Simulation summary

With HSE06, we obtain for Sn4CdS3Se2 (I4mm) (on the lattice of Pb4CdS3Se2) a calculated band gap of 0.34 eV.
Calculations on trigonal SrFe$_2$O$_6$ (P-31m) with r2SCAN+SOC (remark: not the ground state) yield a calculated band gap of 0.95 eV.
Calculations on monoclinic Zr$_6$Al$_2$GaC$_3$ (C2/m) with HSE06 yield a calculated band gap of 0.00 eV.
With HISS, we obtain for cubic La$_6$Al$_2$O (Fm-3m) a calculated band gap of 0.00 eV.
With vdW-DF3-opt2, we obtain for trigonal TiZr$_2$S$_3$Se$_3$ (P3m1) a calculated band gap of 0.15 eV.
Calculations on trigonal ZrAs$_2$O$_6$F$_2$ (P-3m1) with GAM yield a calculated band gap of 3.97 eV.
With HISS, we obtain for cubic Rb$_2$AgAlBr$_6$ (Fm-3m) (constrained to the Rb$_2$AgAlCl$_6$ lattice) a calculated band gap of 2.98 eV.
Calculations on orthorhombic TiWPtAl$_3$ (Amm2) ([010] axis strained uniaxially by -1%) with HSE06 yield a calculated band gap of 0.00 eV.
Calculations on orthorhombic Sc$_3$AlO (Cmmm) with HSE06 yield a calculated band gap of 0.00 eV.
With PBEsol+DMFT, we obtain for Ti3IrGa5 (P-62m) (on the lattice of Zr3IrGa5) a calculated band gap of 0.00 eV.
Calculations on tetragonal Ru$_2$Ge$_3$ (P-4c2) ((001) plane strained biaxially by -1.5%) with HSE06 yield a calculated band gap of 0.85 eV. In experiments on unstrained Ru2Ge3 (tetragonal (high-temperature), P-4c2), the band gap is 0.34 eV (high-temperature phase, from resistivity, resistivity vs temperature).
Calculations on Na8SeS3 (Pm-3m) with GW (G0W0@r2SCAN) yield a calculated band gap of 4.28 eV.
Calculations on monoclinic Ag$_6$CuNiIn$_4$ (Cm) with BLYP yield a calculated band gap of 0.00 eV.
With HSE06, we obtain for NaAgTe (P4/nmm) a calculated band gap of 1.23 eV.
Calculations on monoclinic Nb$_6$Cr (C2/m) with HSE06 yield a calculated band gap of 0.00 eV.
With TM, we obtain for tetragonal Ru$_3$PtCu$_2$Al$_6$ (I4mm) a calculated band gap of 0.00 eV.
Calculations on monoclinic SrZrSi$_2$O$_7$ (C2) (constrained to the SrZrGe$_2$O$_7$ lattice) with r2SCAN50 yield a calculated band gap of 9.59 eV.
Calculations on MgCdS2 (P-4m2) with B3PW91 yield a calculated band gap of 3.32 eV.
With HSE06, we obtain for In2Al3P4Sb (R3m) (+2% biaxial strain in the (11-20) plane, other dimensions held) a calculated band gap of 0.96 eV.
With r2SCAN+D3(BJ), we obtain for monoclinic PdPbS$_4$ (C2/m) (constrained to the PdSnS$_4$ lattice) a calculated band gap of 0.45 eV.
Calculations on monoclinic Ag$_2$SiS$_3$ (Cc) with HSE06 yield a calculated band gap of 2.47 eV.
Calculations on rhombohedral Al$_5$N$_2$P$_3$ (R3m) with BEEF-vdW (remark: doubtful: the gap is so narrow that the bands may be crossed or inverted) yield a calculated band gap of 0.04 eV.
Calculations on orthorhombic Zr$_4$RuCu (Cmmm) ((100) plane strained biaxially by +1%) with HISS yield a calculated band gap of 0.00 eV.
Calculations on orthorhombic Mn$_5$Ge (Cmmm) with PBEsol (remark: doubtful) yield a calculated band gap of 0.00 eV.